DFT results

tetragonal Re2K3OBr10 in I422 was studied in r2SCAN+rVV10, where its hole effective mass along c equals 7.0 m_e.
monoclinic Dy4Te3S4 in C2/m was studied in r2SCAN+rVV10, where its hole eff. mass (27° from c) equals 0.45 m_e, its effective mass of holes at 27° to the bc-plane normal equals 0.70 m_e and its hole effective mass along the b axis equals 1.9 m_e.
orthorhombic Pa2CrPbO8 in Cmmm was studied in r²SCAN, where its hole effective mass along c equals 0.59 m_e, its hole effective mass along the b axis equals 1.2 m_e and its mh* along a equals 2.9 m_e.
rhombohedral RaTiB2O6 in R-3m was studied in r²SCAN, where its mh* (ab plane) equals 1.2 m_e and its hole effective mass along c equals 9.8 m_e.
Within r2SCAN+U, trigonal Ta2Co4O9 in P-3c1 is found to have a mh* (ab plane) of 18 m_e and a hole effective mass along c of 41 m_e.
orthorhombic ZrLa2O5 in Pnma was studied in r²SCAN, where its hole effective mass along c equals 2.4 m_e, its mh* along a equals 4.2 m_e and its hole effective mass along the b axis equals 8.4 m_e.
rhombohedral NiCo2Ti3P6O24 in R3 was studied in r2SCAN+U, where its mh* (ab plane) equals 49 m_e.
Within r²SCAN, trigonal ZrAg2F8 in P-3m1 is found to have a mh* (ab plane) of 28 m_e and a hole effective mass along c of 0.21 m_e.
Within r2SCAN+rVV10, monoclinic Cu3Te2O6F2 in C2/m is found to have a hole effective mass along the b axis of 1.3 m_e, a hole effective mass perpendicular to the bc plane of 3.0 m_e and a hole effective mass along c of 5.4 m_e.
orthorhombic MoLiNaO4 in Cmcm was studied in r²SCAN, where its mh* along a equals 1.6 m_e, its hole effective mass along c equals 4.7 m_e and its hole effective mass along the b axis equals 7.2 m_e.
Within r2SCAN+rVV10, monoclinic C13H19N3O5 in P21 is found to have a mh* along a of 2.7 m_e and a hole effective mass along the b axis of 3.9 m_e.
Within r²SCAN, Al2(CN2)3 in R-3c is found to have a mh* (ab plane) of 1.7 m_e and a hole effective mass along c of 3.2 m_e.
orthorhombic AgYBaSeS2 in Cmcm was studied in r2SCAN+rVV10, where its mh* along a equals 0.52 m_e, its hole effective mass along c equals 0.85 m_e and its hole effective mass along the b axis equals 2.2 m_e.
Within r2SCAN+rVV10, triclinic C14H14Cl2HgN2O in P-1 is found to have a hole effective mass at 27° from the a axis of 2.7 m_e and a m*h (2° off [1−11]) of 3.1 m_e.
tetragonal ScSr2O3Br in P4/nmm was studied in r2SCAN+rVV10, where its mh* (ab plane) equals 1.2 m_e.
Within r²SCAN, fergusonite-type TaEuO4 is found to have a hole effective mass perpendicular to the bc plane of 1.8 m_e, a hole effective mass along c of 3.7 m_e and a hole effective mass along the b axis of 8.5 m_e.